DFT results

Task: estimate the r2SCAN meta-GGA result for an Ir dopant on a Co site in tetragonal CoNi2Zn (No. 139) (1 of 8 replaced).
Answer: lattice constant a 3.616 Å, lattice constant c 6.942 Å, mean distance from the doped site to its 12 nearest neighbours 2.554 Å and change in volume per atom 1.202 %

Task: estimate the PET-OMAD-S (machine-learned potential) result for a neutral Ga vacancy defect in hexagonal PdGaO2 (No. 194) (pure-element reservoirs, 32-atom supercell).
Answer: formation energy 6.1 eV

Task: estimate the MACE-MPA-0+D3(BJ) (machine-learned potential) result for Te substituting for S (site 2 of 2) in Al2S2ClBr (Cm) (1 in 12).
Answer: substitution energy 1.5 eV

Task: estimate the PBEsol+D3(BJ) result for Se substituting for Br in LiBr (P42/mnm) (1 in 16).
Answer: net spin moment of the cell 1 μB and largest spin moment on one atom 0.814 μB

Task: estimate the HSE06 hybrid DFT result for the (10-10) surface of CsKNaP (P-3m1) (4.5 Å film).
Answer: surface energy 0.3 J/m2

Task: estimate the HSE06 hybrid DFT result for trigonal RuCoPbO6 (11-20) (No. 149) (d_slab = 5.0 Å).
Answer: theoretical band gap 1.9 eV

Q: What does r2SCAN meta-GGA give for an In dopant on a Si site (site 1 of 2) in α-strontium metasilicate (1 of 6 replaced)?
A: The lattice constant a is 12.45 Å, the lattice constant b is 7.162 Å, the lattice constant c is 11.10 Å, the mean distance from the doped site to its 4 nearest neighbours is 2.019 Å and the change in volume per atom is 2.981 %.

Q: What does r2SCAN+D3(BJ)-ATM give for a neutral Se vacancy (site 5 of 10) in ZrSnPt3Se10 (P3m1) (45-atom cell)?
A: The density of states within about 0.4 eV of the Fermi level is 0.131 states/eV per atom.

Task: estimate the r2SCAN+rVV10 result for tetragonal FeAuZn (101) (No. 129) (d_slab = 11.3 Å).
Answer: density of states within about 0.2 eV of the Fermi level 0.480 states/eV per atom and largest spin moment on one atom 3.126 μB

Q: What does DFT (PBEsol) give for trigonal AuPd2InSn2 (11-20) (No. 164) (d_slab = 6.8 Å)?
A: The work function is 4.5 eV.

Q: What does optB88-vdW give for cubic RhPtSi (No. 216)?
A: The density of states within about 0.4 eV of the Fermi level is 0.334 states/eV per atom.

Task: estimate the DFT (PBEsol) result for HfZr3Au2 (P4mm).
Answer: lowest optical phonon at the zone centre (negative if imaginary) 58.76 cm⁻¹